{"formula": "the reaction CH2CC* + O* → CHCC* + OH* on Mo(111)", "xc": "r2SCAN+rVV10//rev-vdW-DF2", "remark": "not checked against measurements", "energy change of the surface reaction, each species adsorbed on its own [eV]": 0.53}
{"formula": "polar orthorhombic (Pca21) Hf0.5Zr0.5O2 with Pb on 6.25% of the cation sites and compensating vacancies on 3.12% of the O sites", "case": "stress-free, one quasi-random Hf15Zr15Pb2O62 cell", "xc": "r²SCAN", "remark": "not checked against measurements", "bulk modulus (Voigt–Reuss–Hill average) [GPa]": 185, "Hill-averaged shear modulus [GPa]": 98}
{"formula": "gaseous c-C4F8O", "case": "name: octafluorotetrahydrofuran", "xc": "ωB97X-D3(BJ)", "ZPE [eV]": 1.468}
{"formula": "single Ru adatom on the Cu_0.75Ga_0.25 top layer of Cu(111)", "xc": "transition-state theory on RPBE with r2SCAN+rVV10's prefactor", "remark": "not checked against measurements; the added element's arrangement is assumed; only a scale, as the barrier is under 3 kT", "hopping rate per path in the easiest direction at 250 °C [s⁻¹]": 1.9e+11, "hopping rate per path in the easiest direction at 400 °C [s⁻¹]": 3.2e+11}
{"formula": "monoclinic ZrO₂(1̄11), hydroxylated (4.5 bridging OH per nm²)", "case": "reaction [C4H9S]* + MoCl5 → Cl* + [C4H9S]MoCl4 at a full inhibitor layer of butanethiol (bound by BuSH + OH* → C4H9S* + H2O; 3.0 per nm²), surface cell area 1.33 nm²", "xc": "r2SCAN+rVV10", "remark": "not checked against measurements", "overall reaction energy, separated reactants to separated products [eV]": -0.39}
{"formula": "aqueous cleavage of the P-O bond of [PH(O)2-OCH2CH3]⁻ by OH⁻", "case": "plus 3 explicit H2O, etchant conc. 1 M, proceeding associatively", "xc": "ωB97M-V/SMD//B3LYP-D4", "remark": "this method missed its lab check; in ωB97M-V/SMD it lies below a neighboring minimum, so is no barrier from that side; continuum solvation is poor at so high a charge", "G(TS1) − G(separated reactants) for P–O formation at 25 °C [kJ mol⁻¹]": 115.1, "ΔG(separated reactants → TS2) for P–O bond cleavage with transfer of hydrogen at 25 °C [kJ mol⁻¹]": 114.2}
{"formula": "InGaZnO₄ with an amorphous structure", "case": "O atom (bonded to 2 In and 2 Zn; 2.39 Å from the defect) at an O vacancy holding one H (charge +1; as H on metal; the missing O was bonded to 2 In and 1 Zn; nearest metals In at 2.1 Å, In at 2.1 Å, Zn at 2.3 Å, Ga at 2.9 Å and Zn at 3.1 Å)", "xc": "r²SCAN", "remark": "such values missed their lab check; a learned potential made the glass; the structure isn't a minimum in HSE06", "C_Q(¹⁷O) [MHz]": 2.43, "η (EFG)": 0.21}
{"formula": "3C-silicon carbide", "sg": "F4̄3m", "case": "Ca(Si) center, defect charge +1, spin magnetic moment 3 μB", "xc": "PBEsol", "remark": "from a small supercell, whose images affect the defect strongly", "on-site force constant of Ca along the softest direction [eV/Å²]": 11.0, "middle eigenvalue of the on-site force-constant matrix of Ca [eV/Å²]": 11.1, "Ca self-force constant along the stiffest principal axis [eV/Å²]": 11.1}
{"formula": "F on O's site in amorphous In-Ga oxide (In:Ga = 1:1)", "case": "charge +1, as a fluoride ion, with F bonded to Ga at 1.94 Å, In at 2.28 Å, In at 2.30 Å", "xc": "r²SCAN", "remark": "a learned potential made the glass", "highest harmonic frequency from a partial Hessian of the defect atoms only [cm⁻¹]": 398, "net Bader charge of that fluorine atom [e]": -0.79}
{"formula": "clean Si(100)-p(2×2) with buckled dimers", "case": "Al atom (in C4H10Al; bonded to 2 C, and to 2 Si of the surface) of reacted AlEt3 (split into C4H10Al (on Si) and C2H5 (on Si)), θ = 0.85 nm⁻²", "xc": "r2SCAN on r2SCAN+rVV10 geometries", "remark": "other products may be lower", "ground-state partial charge on Al from Bader analysis [e]": 2.08, "Bader charge on core-ionised Al, counting the hole's positive charge [e]": 1.41, "Bader electron gain ΔN of the adsorbate in response to core ionization (overestimates the transferred charge)": 1.15}
{"formula": "zinc-blende GaAs", "sg": "F-43m", "case": "B on As's site, with the pure elements as reservoirs", "xc": "r2SCAN with HSE06 band edges", "remark": "not checked against measurements", "defect formation energy E^f for a mid-gap Fermi level [eV]": 2.33, "most stable charge state with the Fermi level at midgap [e]": -2}
{"formula": "non-crystalline SiO₂ with 4.1 surface OH groups per square nanometer", "case": "reaction O-H* + Ru(cymene)(chd) → O-Ru(cymene)(chd·H)* (Ru(cymene)(chd) = (1,3-cyclohexadiene)(p-cymene)ruthenium) at a full inhibitor layer of (dimethylamino)trimethylsilane (bound by SiMe3(NMe2) + H* → SiC3H9* + C2H7N; 2.8 per nm²), less one molecule per cell,, A = 1.45 nm², P = 10 Pa", "xc": "transition-state theory on r2SCAN+rVV10", "remark": "not checked against measurements; an unconfirmed saddle; one patch of a glass that a learned potential made; the product can fall back, so it assumes a further step that takes 1 s; the slab has a lower form; with estimated vibrations", "lg(r_net / s⁻¹) per site, competing pathways excluded, T = 150 °C": -16.1, "lg(r_net / s⁻¹) per site, competing pathways excluded, T = 250 °C": -16.1, "lg(r_net / s⁻¹) per site, competing pathways excluded, T = 350 °C": -16.2}
{"formula": "gaseous CFBrI", "case": "name: bromofluoroiodomethyl radical", "xc": "ωB97M-V without VV10//ωB97X-D3(BJ)", "permanent electric dipole moment [D]": 0.74}
{"formula": "sublimation Zn4(C2H7N2)4(Et)4(s) → Zn4(C2H7N2)4(Et)4(g) (C2H7N2 has SMILES CN(C)[NH-])", "case": "molecular crystal in the P21/c structure, primitive cell of 4 formula units", "xc": "rev-vdW-DF2", "remark": "this method missed its lab check on differences between like compounds; this functional's sublimation energies depend on the pseudopotentials", "sublimation energy excluding zero-point and thermal contributions [kJ mol⁻¹]": 161.5, "approximate solid-to-gas enthalpy change at 298 K (static energy change − 2RT) [kJ mol⁻¹]": 156.5, "E_coh (relative to isolated molecules at the in-crystal geometry) [kJ mol⁻¹]": 169.5, "conformational energy change from the in-crystal to the relaxed gas-phase geometry [kJ mol⁻¹]": -8.0}
{"formula": "amorphous oxide of In and Ga in the atomic ratio 1:5", "case": "O atom (bonded to 1 In and 3 Ga; 3.67 Å from the defect) at interstitial H (charge +1; as a hydroxyl; nearest metals Ga at 2.4 Å, Ga at 2.6 Å, In at 2.7 Å, Ga at 2.9 Å and Ga at 3.6 Å)", "xc": "r²SCAN", "remark": "not checked against measurements; a learned potential made the glass; without the cell's charged background, about 0.2 eV higher per unit of positive charge; with the core hole its sign may differ", "O 1s binding energy shift in the initial-state approximation, relative to the O mean in the pristine film [eV]": -0.28, "initial-state contribution to the O 1s binding energy shift, referenced to the same atom with no defect present [eV]": 0.08}
{"formula": "ZnF₂(110) slab with one more ZnF₂ unit", "case": "reaction Zn* + 2 F* + SiCl4(g) → ZnFCl(g) + SiFCl3(g) at the added Zn atom (originally bonded to 5 F), 1.65 nm² supercell", "xc": "rev-vdW-DF2//r2SCAN+rVV10", "remark": "r2SCAN+rVV10 missed its lab check on which materials etch", "total reaction energy per atom removed [eV]": 0.69}